Calculated properties

Compound	Space group	System	Method	Remark	Result	lab value
Au3Mg2	P-3m1, no. 164	neutral Mg-site vacancy (V_Mg), 30-site supercell	MS2	-	near-Fermi-level density of states (DOS, window half-width ≈ 0.4 eV) 0.312 states/eV per atom	-
WMoS2Se2	Pm	sheet, 1 layer	PBE+D3(BJ)	-	average nearest-neighbor distance 2.447 Å; thickness between the outermost atoms 3.253 Å; cell length a 3.220 Å; cell parameter along the b axis 5.578 Å	-
Pt2Ge	P31m, no. 157	neutral Pt-site vacancy (V_Pt) (10-fold site), 27-site supercell	DFT-r2SCAN	-	near-Fermi-level density of states (DOS, window half-width ≈ 0.4 eV) 0.232 states/eV per atom	-
Ag2CuIn	P3m1	(11-20) surface, 6.0 Å film	DFT-r2SCAN	doubtful: it includes the strain energy of another functional's geometry	surface energy γ 0.68 J m⁻²	-
NiZnSe2	R-3m, no. 166	-	DFT-r2SCAN	-	formation enthalpy -0.31 eV/atom	-
nickel	-	neutral interstitial N atom (N_i), 27-site supercell	DFT-PBEsol	-	near-Fermi-level density of states (DOS, window half-width ≈ 0.4 eV) 1.462 states/eV per atom; electron spin polarization in an energy window around EF -58.40 %; total spin magnetic moment of the cell 13.56 Bohr magnetons; highest spin magnetic moment among all atomic sites 0.652 Bohr magnetons	-
copper indium telluride	P-4m2, no. 115	ultrathin sheet, 2L	DFT-HSE06	-	E_vac − E_VBM 4.93 eV	-
nantokite (cuprous chloride)	-	(110) slab, 3.8 Å thick	DFT-r2SCAN	-	calculated energy gap 1.77 eV	bulk CuCl (zincblende, F-43m): band gap = 3.43 eV (direct, Gamma6-Gamma7)
lutetium pyrosilicate	C2/m, no. 12	(110) slab, 15.8 Å thick	HSE06@PBE	-	CBM depth below vacuum 2.09 eV	-
TiTaGe2	Amm2, no. 38	(010) slab, 9.0 Å thick	DFT-r2SCAN	-	near-Fermi-level density of states (DOS, window half-width ≈ 0.2 eV) 0.732 states/eV per atom	-
PdNiSi2	P21/m	(001) surface, 5.8 Å film	rev-vdW-DF2	doubtful: it includes the strain energy of another functional's geometry	surface energy γ 1.92 J m⁻²	-
In2GaAl2As5	Cm, no. 8	(010) slab, 8.3 Å thick	HSE06@PBE	-	CBM depth below vacuum 3.75 eV	-